Simulation summary

HSE06 on r2SCAN geometries run on low-density amorphous structure of InGaZnO₄ at 5.53 grams per cubic centimetre, In atom (bonded to 5 O; 3.68 Å from the defect) at interstitial H (charge -1; as H on metal; nearest metals Zn at 1.8 Å, In at 1.9 Å, Zn at 2.5 Å, Ga at 2.8 Å and In at 3.1 Å) (remark: such values missed their lab check, which had only other elements; a learned potential made the glass; usually not the lowest form at this charge; the sign means little, as η is near 1) finished: quadrupole coupling C_Q of ¹¹⁵In = 129 MHz
HSE06 on r2SCAN geometries run on amorphous In-Ga-Zn-O (In:Ga:Zn = 3:1:1), In atom (bonded to 5 O and 1 H; to 6 O without the defect; 2.01 Å from the defect) at an O vacancy holding one H (charge -1; as H on metal; the missing O was bonded to 2 In and 2 Zn; nearest metals Zn at 2.0 Å, In at 2.3 Å, In at 2.4 Å, Ga at 2.5 Å and Zn at 2.6 Å) (remark: such values missed their lab check, which had only other elements; a learned potential made the glass; it may ionize in a larger cell; metals trap two of the electrons, and in HSE06 such forms are almost never as stable as charge +1) finished: quadrupole coupling C_Q of ¹¹⁵In = 170 MHz